Calculated properties

DFT (PBEsol) gives MoMnFeGa in F-43m a reflectance R at λ = 589 nm of 64.75 % and a real part of the complex refractive index at 193 nm of 1.469.

DFT (PBEsol) gives Zr₄Mn₃Rh in P4/mmm, #123 a reflectance R at λ = 589 nm of 57.88 %, a real part of the complex refractive index at 193 nm of 0.940 and an imaginary part of the refractive index at 193 nm of 2.722.

LAK gives inverse Heusler Fe₂CoGa a reflectance R at λ = 589 nm of 55.31 %, a real part of the complex refractive index at 589 nm of 2.709, an imaginary part of the refractive index at 589 nm of 3.239, a real part of the complex refractive index at 193 nm of 1.641 and an imaginary part of the refractive index at 193 nm of 1.748.

r2SCAN meta-GGA gives MoRuCo in P6₃/mmc, #194 a reflectance R at λ = 589 nm of 68.33 % and a real part of the complex refractive index at 193 nm of 0.817.

DFT (PBEsol) predicts that MgTiIrZn in F4̄3m, #216 has a reflectance R at λ = 589 nm of 57.73 %, a real part of the complex refractive index at 589 nm of 3.316, an imaginary part of the refractive index at 589 nm of 3.571, a real part of the complex refractive index at 193 nm of 1.093 and an imaginary part of the refractive index at 193 nm of 2.054.

r2SCAN meta-GGA gives ordered ZrIn₀.₅Al₀.₅ in Cmmm, #65 a reflectance R at λ = 589 nm of 46.80 %, a real part of the complex refractive index at 589 nm of 3.034, an imaginary part of the refractive index at 589 nm of 2.557, a real part of the complex refractive index at 193 nm of 1.713 and an imaginary part of the refractive index at 193 nm of 2.559.

LAK predicts that Mg₂TiVIr₂Zn₂ in P4̄m2, #115 (superlattice period 1 + 1) has a reflectance R at λ = 589 nm of 59.49 %, a real part of the complex refractive index at 589 nm of 3.506, an imaginary part of the refractive index at 589 nm of 3.783, a real part of the complex refractive index at 193 nm of 1.134 and an imaginary part of the refractive index at 193 nm of 2.091.

mBEEF predicts that Ag₂BiSb in Pmma, #51 (superlattice period 1 + 1) (remark: doubtful) has a reflectance R at λ = 589 nm of 77.49 %, a real part of the complex refractive index at 589 nm of 1.673 and an imaginary part of the refractive index at 589 nm of 4.752.

r2SCAN meta-GGA predicts that TaPdPtNi in P4/nmm (1 + 1 superlattice) has a reflectance R at λ = 589 nm of 55.35 %, a real part of the complex refractive index at 589 nm of 5.135, an imaginary part of the refractive index at 589 nm of 2.891, a real part of the complex refractive index at 193 nm of 1.344 and an imaginary part of the refractive index at 193 nm of 2.219.

r2SCAN meta-GGA gives BaAg2 in P6/mmm a reflectance R at λ = 589 nm of 60.32 %, a real part of the complex refractive index at 589 nm of 1.699, an imaginary part of the refractive index at 589 nm of 3.137 and an imaginary part of the refractive index at 193 nm of 1.308.

r2SCAN meta-GGA predicts that V₅Pd in P4/mmm, #123 has a reflectance R at λ = 589 nm of 59.53 % and a real part of the complex refractive index at 193 nm of 0.992.

SG4 predicts that ZrNbAl in P4/nmm, #129 has a reflectance R at λ = 589 nm of 49.59 %, a real part of the complex refractive index at 589 nm of 3.230, an imaginary part of the refractive index at 589 nm of 2.782, a real part of the complex refractive index at 193 nm of 1.511 and an imaginary part of the refractive index at 193 nm of 1.881.